Calculated properties

r²SCAN+rVV10//rev-vdW-DF2 predicts that NH$_2$ adlayer on Si-terminated RhSi(011), MnP structure type, axes chosen so that b < a < c (1.58 nm² cell) (remark: not checked against measurements; the surface itself rearranges) has a mean formation energy per adsorbate (7.6 per nm², against NH3(g) and H2(g)) of -0.63 eV, a mean formation energy per adsorbate (10.1 per nm², against NH3(g) and H2(g)) of -0.43 eV, a mean formation energy per adsorbate (12.6 per nm², against NH3(g) and H2(g)) of -0.27 eV and a mean formation energy per adsorbate (13.3 per nm², against NH3(g) and H2(g)) of -0.23 eV. rev-vdW-DF2 predicts that CH$_3$O adsorbed on Al/Ni-terminated NiAl(110) (0.94 nm² cell) (remark: not checked against measurements; the surface itself rearranges; at best metastable in rev-vdW-DF2) has a mean formation energy per adsorbate (11.7 per nm², against CH4(g), H2O(g) and H2(g)) of 0.65 eV. optB88-vdW//rev-vdW-DF2 predicts that an adlayer of OH on the Si-terminated (110) surface of Mo$_5$Si$_3$ (1.01 nm² cell) (remark: not checked against measurements) has a mean formation energy per adsorbate (1.0 per nm², against H2O(g) and H2(g)) of -1.07 eV, a mean formation energy per adsorbate (4.0 per nm², against H2O(g) and H2(g)) of -1.00 eV, a mean formation energy per adsorbate (6.0 per nm², against H2O(g) and H2(g)) of -0.98 eV, a mean formation energy per adsorbate (8.0 per nm², against H2O(g) and H2(g)) of -0.97 eV, a mean formation energy per adsorbate (9.9 per nm², against H2O(g) and H2(g)) of -0.98 eV and a mean formation energy per adsorbate (11.9 per nm², against H2O(g) and H2(g)) of -0.95 eV. rev-vdW-DF2 gives SiH$_3$ adsorbed on Co/Si-terminated CoSi(100) (1.17 nm² cell) (remark: not checked against measurements) a mean formation energy per adsorbate (6.8 per nm², against SiH4(g) and H2(g)) of -0.86 eV and a mean formation energy per adsorbate (8.5 per nm², against SiH4(g) and H2(g)) of -0.51 eV. optB88-vdW//rev-vdW-DF2 gives an adlayer of atomic Br on Si-terminated TaSi2(10-12) (1.53 nm² cell) (remark: not checked against measurements) a mean formation energy per adsorbate (0.7 per nm², against Br2(g)) of -1.90 eV, a mean formation energy per adsorbate (2.6 per nm², against Br2(g)) of -1.92 eV, a mean formation energy per adsorbate (3.9 per nm², against Br2(g)) of -1.88 eV, a mean formation energy per adsorbate (5.2 per nm², against Br2(g)) of -1.89 eV and a mean formation energy per adsorbate (6.5 per nm², against Br2(g)) of -1.81 eV. optB88-vdW//rev-vdW-DF2 gives layer of H adatoms on the Al-terminated (110) surface of Al$_3$Ta (1.4 nm² cell) (remark: not checked against measurements; at best metastable in rev-vdW-DF2; lies above a mixture of thinner and denser layers in rev-vdW-DF2) a mean formation energy per adsorbate (21.5 per nm², against H2(g)) of -0.03 eV. optB88-vdW//rev-vdW-DF2 gives an atomic hydrogen overlayer on the molybdenum/nitrogen-terminated (001) facet of beta-phase Mo$_2$N (1.08 nm² cell) (remark: not checked against measurements) a mean formation energy per adsorbate (0.9 per nm², against H2(g)) of -0.40 eV, a mean formation energy per adsorbate (3.7 per nm², against H2(g)) of -0.38 eV, a mean formation energy per adsorbate (5.6 per nm², against H2(g)) of -0.34 eV, a mean formation energy per adsorbate (7.4 per nm², against H2(g)) of -0.34 eV, a mean formation energy per adsorbate (11.1 per nm², against H2(g)) of -0.31 eV and a mean formation energy per adsorbate (13.0 per nm², against H2(g)) of -0.26 eV. RPBE//rev-vdW-DF2 predicts that the SiH adlayer on the Si-terminated HfSi(210) surface (b < c < a) (1.07 nm² cell) (remark: not checked against measurements) has a mean formation energy per adsorbate (0.9 per nm², against SiH4(g) and H2(g)) of 0.16 eV, a mean formation energy per adsorbate (3.7 per nm², against SiH4(g) and H2(g)) of -0.15 eV, a mean formation energy per adsorbate (7.5 per nm², against SiH4(g) and H2(g)) of -0.10 eV, a mean formation energy per adsorbate (9.4 per nm², against SiH4(g) and H2(g)) of -0.06 eV, a mean formation energy per adsorbate (11.2 per nm², against SiH4(g) and H2(g)) of -0.02 eV and a mean formation energy per adsorbate (13.1 per nm², against SiH4(g) and H2(g)) of 0.07 eV. r²SCAN+rVV10//rev-vdW-DF2 gives an adlayer of Cp on Si-terminated C54-TiSi2(111) (1.82 nm² cell) (remark: not checked against measurements) a mean formation energy per adsorbate (5.0 per nm², against CH4(g) and H2(g)) of 6.74 eV. RPBE//rev-vdW-DF2 gives a NH overlayer on the Si-terminated (011) face of IrSi (b < a < c axis setting) (1.57 nm² cell) (remark: not checked against measurements) a mean formation energy per adsorbate (0.6 per nm², against NH3(g) and H2(g)) of 0.93 eV. rev-vdW-DF2 predicts that the ruthenium (0001) surface with adsorbed HCOO (1.02 nm² cell) has a mean formation energy per adsorbate (1.0 per nm², against H2O(g), CH4(g) and H2(g)) of 0.67 eV, a mean formation energy per adsorbate (4.9 per nm², against H2O(g), CH4(g) and H2(g)) of 0.54 eV, a mean formation energy per adsorbate (5.9 per nm², against H2O(g), CH4(g) and H2(g)) of 0.52 eV, a mean formation energy per adsorbate (6.9 per nm², against H2O(g), CH4(g) and H2(g)) of 0.52 eV, a mean formation energy per adsorbate (7.9 per nm², against H2O(g), CH4(g) and H2(g)) of 0.51 eV and a mean formation energy per adsorbate (8.8 per nm², against H2O(g), CH4(g) and H2(g)) of 0.89 eV. rev-vdW-DF2 gives the platinum (111) surface with adsorbed SiH (1.29 nm² cell) a mean formation energy per adsorbate (0.8 per nm², against SiH4(g) and H2(g)) of -2.29 eV, a mean formation energy per adsorbate (2.3 per nm², against SiH4(g) and H2(g)) of -2.20 eV, a mean formation energy per adsorbate (4.7 per nm², against SiH4(g) and H2(g)) of -2.17 eV and a mean formation energy per adsorbate (5.4 per nm², against SiH4(g) and H2(g)) of -2.11 eV.